Computed values

Q: What does HSE give for H$_{8}$PdPtSr$_{2}$ (space group C2/m, monoclinic) (remark: doubtful: it includes the strain energy of another functional's geometry)?
A: The excess enthalpy over a mechanical mixture of Immm SrPtH$_{4}$ and Immm SrPdH$_{4}$ is 0.131 meV per atom.